- strontium ruthenium nickel oxide SrRuNiO6 in P312, No. 149: PBEsol V/N 13 Å^3/atom
- Hf3N in P6322: SCAN V/N 17 Å^3/atom
- Co2Al5 intermetallic in P63/mmc, No. 194, gallium at the cobalt position (Ga(Co)) (12-fold site), 1 in 8: PBEsol electronic density of states near the Fermi level (within about 0.4 eV) 0.360 states/eV per atom
- CaTl3 intermetallic in Pm-3m, No. 221, (111) surface plane, 11.0 Å film: MACE-MPA-0 (machine-learned potential) E_surf 0.4 J m⁻²
- scandium cobalt gallium germanide Sc3CoGa3Ge2 in P31m, No. 157, aluminum at the germanium position (Al(Ge)), 1 in 6: PBEsol energy of substitution 0.8 eV
- cesium gold selenide CsAuSe3 in C2/c, No. 15, (110) surface plane, 11.0 Å film: PBEsol calculated energy band gap 1.2 eV
- SrCa2Cu2 intermetallic in P4/mbm, No. 127, lanthanum at the strontium position (La(Sr)), 1 in 6: OFR2 electronic density of states near the Fermi level (within about 0.4 eV) 0.716 states/eV per atom
- InAlBP3 in Imm2: LDA calculated minimum vertical band gap 0.398 eV